Simulation summary

YSnF7 (P21/c)
functional: r²SCAN
elastic shear modulus: 36.5 GPa
Young modulus: 89.1 GPa
Poisson ratio: 0.22
density: 4.33 g cm⁻³
bulk modulus under hydrostatic loading: 51.3 GPa
elastic anisotropy index Aᵁ: 2.0

Ta7Fe6B8 (P6/m)
functional: r²SCAN
DOS at EF with SOC: 0.25 per eV per atom
E_coh (SOC): 6.77 eV/atom

Sr2Pd3AgGe4 (P-4m2)
functional: r²SCAN
average partial charge on strontium by Bader partitioning: 1.41 e
average partial charge on palladium by Bader partitioning: -0.73 e
average partial charge on silver by Bader partitioning: -0.31 e
average partial charge on germanium by Bader partitioning: -0.08 e

ZrPtH (P4/nmm)
functional: r²SCAN
reflectivity at 450 nm: 48 %
reflectivity at 550 nm: 45 %
reflectivity at 633 nm: 44 %
reflectivity at 650 nm: 45 %

TiCoCu (Cmcm)
functional: r²SCAN
Curie–Weiss θ: 169 K

Zr2AsSe2 (R-3m)
functional: r²SCAN+rVV10
volume: 23 Å³ per atom

K4AgU3S8 (R-3m)
functional: r²SCAN+rVV10
density of states at the Fermi level: 0.24 per eV per atom

MgRh (C2/m)
functional: r²SCAN
unscreened Drude ħω_p: 4.57 eV
smallest principal Drude plasma energy ħω_p: 3.50 eV
ħω of the lowest plasmon: 12.69 eV
Q_LSP (−ε′/ε″) at 633 nm: 0.14
solar absorptivity of the opaque material: 38 %
luminous transmittance of a 10 nm thick film: 18 %

Hf2WIn (P4/mmm)
functional: r²SCAN
imaginary dielectric function ε2 (interband only) at 3 eV: 22
imaginary dielectric function ε2 (interband only) at 5 eV: 14

Sr2LaMn2O7 (I4/mmm)
functional: r²SCAN+U
bulk elastic modulus: 153 GPa

Tl12PoS5 (C2/m)
functional: r²SCAN+rVV10
dNN(Tl–S): 2.90 Å
dNN(Tl–Po): 3.23 Å

RaF2 (Fm-3m)
functional: r²SCAN shifted to the HSE06 gap with spin–orbit coupling
direct absorption onset at α = 10 μm⁻¹: 8.65 eV
optical absorption coefficient for vertical transitions at a wavelength of 589 nm: 0.00 per μm
ideal solar cell efficiency η (thickness L = 0.5 μm, direct absorption): 0.0 %

ZnCm2TiO6 (P21/c)
functional: r²SCAN shifted to the HSE06 gap
static refractive index n(0): 2.20
high-frequency dielectric constant: 4.86
n(589 nm): 2.26
static electronic birefringence: 0.032
double refraction for 589 nm light: 0.037
constringence: 30

(H3O)(HF)F (P21/c)
functional: r²SCAN+rVV10
valence-band separation Ev1 − Ev2: 0.00 eV

SrPt2Sb2 (C2/m)
functional: r²SCAN
imaginary dielectric function ε2 (interband only) at 3 eV: 10
imaginary dielectric function ε2 (interband only) at 5 eV: 7.0

Al2VO(BO3)2 (R32)
functional: r²SCAN+U shifted to the HSE06 gap
static refractive index n(0): 1.60
high-frequency dielectric constant: 2.57
n(589 nm): 1.62
static electronic birefringence: 0.065
double refraction for 589 nm light: 0.068
constringence: 55

BaAu2Ga3 (C2/m)
functional: r²SCAN
EFG tensor eigenvalue Vzz for Ba: 3.37 ×10²¹ V/m²
quadrupole asymmetry parameter for barium: 0.02
Ba quadrupolar coupling constant CQ (absolute value): 19.2 MHz
highest ν_NQR(Ba): 9.62 MHz

Ti3WC4 (R-3m)
functional: r²SCAN
reflectance dip wavelength: 580 nm
dip reflectance: 39 %

YNi4P2 (P42/mnm)
functional: r²SCAN
resistivity–mean free path product along the worst axis: 19.1 ×10⁻¹⁶ Ω m²

Gd2SbI2 (P-3m1)
functional: r²SCAN+rVV10
volume: 35 Å³ per atom

Sr2YMn2GaO7 (Ima2)
functional: r²SCAN+U
Ga quadrupolar coupling constant CQ (absolute value): 33.6 MHz
highest ν_NQR(Ga): 16.8 MHz

Rh3Ir2Zn (P4/mmm)
functional: r²SCAN
imaginary dielectric function ε2 (interband only) at 0.5 eV: 176
imaginary dielectric function ε2 (interband only) at 0.75 eV: 97
imaginary dielectric function ε2 (interband only) at 1 eV: 68
imaginary dielectric function ε2 (interband only) at 1.25 eV: 52
imaginary dielectric function ε2 (interband only) at 1.5 eV: 45
imaginary dielectric function ε2 (interband only) at 2 eV: 40

LaNi2RhGa4 (R-3m)
functional: r²SCAN
imaginary dielectric function ε2 (interband only) at 3 eV: 10
imaginary dielectric function ε2 (interband only) at 5 eV: 9.0

Pd2IrS2 (Ibam)
functional: r²SCAN
volume-normalized absorption cross section of a small nanosphere in water (400–700 nm): 14 μm²/μm³
volume-normalized absorption cross section of a small nanosphere in water (700–1350 nm): 4.9 μm²/μm³

Mn2Pd6B (Fm-3m)
functional: r²SCAN
formation energy from the elements: -0.5 eV/atom

AcAlIrO6 (P312)
functional: r²SCAN
effective mass of electrons: 5.60 m0

CuGaF5 (Immm)
functional: r²SCAN+U
Ga quadrupolar coupling constant CQ (absolute value): 11.2 MHz
highest ν_NQR(Ga): 6.06 MHz

CaZn13 (Fm-3c)
functional: r²SCAN
reflectivity at 450 nm: 72 %
reflectivity at 550 nm: 70 %
reflectivity at 633 nm: 69 %
reflectivity at 650 nm: 68 %

Y2Sn3Sb (I41/amd)
functional: r²SCAN
EFG tensor eigenvalue Vzz for Y: -0.50 ×10²¹ V/m²
quadrupole asymmetry parameter for yttrium: 1
EFG tensor eigenvalue Vzz for Sb: -23.4 ×10²¹ V/m²
quadrupole asymmetry parameter for antimony: 0.00
Sb quadrupolar coupling constant CQ (absolute value): 308 MHz
highest ν_NQR(Sb): 92.3 MHz

Sr6Ag2In (Immm)
functional: r²SCAN
Ag–Ag nearest-neighbor distance: 2.84 Å
dNN(Sr–Ag): 3.24 Å
dNN(Sr–In): 3.55 Å

YAuIn3 (I4mm)
functional: r²SCAN
second-order elastic constant C11: 106 GPa
second-order elastic constant C12: 57.3 GPa
second-order elastic constant C13: 45.0 GPa
second-order elastic constant C33: 134 GPa
second-order elastic constant C44: 24.2 GPa
second-order elastic constant C66: 29.9 GPa

MgPd5Sb (P4/mmm)
functional: r²SCAN
dNN(Pd–Sb): 2.64 Å
dNN(Mg–Pd): 2.79 Å
Pd–Pd nearest-neighbor distance: 2.79 Å